DFT results

At the PBEsol level, 1L PbGeTe2 (SnS-type, Ge/Te upper sublayer, Pb/Te lower sublayer) with a neutral 180° domain wall (periodic array of walls, two per 6 cells, starting from a row with the metal above) (remark: not checked against measurements; the wall may be at a saddle, and functionals differ widely) shows a domain wall formation energy (< 0 when stripe domains are lower in energy) of 26.55 meV/Å and a ratio of the peak polar displacement between domain walls to that of the monodomain layer of 0.96.

At the PBEsol level, an uncharged 180° domain wall in a CuInP2S6-type monolayer of CuBiP2S6 (started between two rows of mobile ions, two walls per 4 cells) (remark: not checked against measurements; the wall may be at a saddle, and functionals differ widely) shows a domain wall formation energy (< 0 when stripe domains are lower in energy) of -3.35 meV/Å, a wall width (steepest-slope definition, between rows) of 5.6 Å and a ratio of the peak polar displacement between domain walls to that of the monodomain layer of 0.98.

According to r2SCAN+rVV10, an uncharged 180° domain wall in an SnS-type monolayer of GeTe (started on a row with an upper metal, two walls per 10 cells) (remark: not checked against measurements; the wall may be at a saddle, and functionals differ widely) has a domain wall formation energy (< 0 when stripe domains are lower in energy) of 84.59 meV/Å, a wall width (steepest-slope definition, between rows) of 8.2 Å and a ratio of the peak polar displacement between domain walls to that of the monodomain layer of 0.96.

At the LDA level, an uncharged 180° domain wall in an SnS-type monolayer of Sn2STe (Sn and S above, Sn and Te below) (periodic array of walls, two per 10 cells, starting from a row with the metal above) (remark: not checked against measurements; the wall may be at a saddle, and functionals differ widely) shows a domain wall formation energy (< 0 when stripe domains are lower in energy) of 30.54 meV/Å, a wall width (steepest-slope definition, between rows) of 7.5 Å and a ratio of the peak polar displacement between domain walls to that of the monodomain layer of 1.03.

At the PBEsol level, 1L SnGeSe2 (SnS-type, Ge/Se upper sublayer, Sn/Se lower sublayer) with a neutral 180° domain wall (periodic array of walls, two per 6 cells, starting from a row with the metal above) (remark: not checked against measurements; the wall may be at a saddle, and functionals differ widely) shows a domain wall formation energy (< 0 when stripe domains are lower in energy) of 27.50 meV/Å and a ratio of the peak polar displacement between domain walls to that of the monodomain layer of 0.88.

According to PBEsol, an uncharged 180° domain wall in an SnS-type monolayer of Sn2SeTe (Sn and Se above, Sn and Te below) (started between two rows, two walls per 6 cells) (remark: not checked against measurements; the wall may be at a saddle, and functionals differ widely) has a domain wall formation energy (< 0 when stripe domains are lower in energy) of 7.99 meV/Å and a ratio of the peak polar displacement between domain walls to that of the monodomain layer of 0.61.

At the LDA level, 1L PbGeS2 (SnS-type, Ge/S upper sublayer, Pb/S lower sublayer) with a neutral 180° domain wall (periodic array of walls, two per 10 cells, starting from a row with the metal above) (remark: not checked against measurements; the wall may be at a saddle, and functionals differ widely) shows a domain wall formation energy (< 0 when stripe domains are lower in energy) of 43.82 meV/Å, a wall width (steepest-slope definition, between rows) of 5.9 Å and a ratio of the peak polar displacement between domain walls to that of the monodomain layer of 1.12.